Simulation summary

1. Si (Fd-3m), vanadium impurity on silicon site at an intrinsic (vacancy-type) Frank partial dislocation, Burgers vector 1/3⟨111⟩, line along ⟨110⟩, fault plane (111), core structure: 5/7 ring, with every atom fourfold, one defect per 15.4 Å of line: DFT (r2SCAN) d$_{min}$(V–X) in bulk, X = any neighboring atom, charge state -1 2.43 Å, Lowdin charge of V, bulk defect in charge state -1 0.72 e, Hirshfeld magnetic moment of V in the bulk in charge state -1 1.90 μB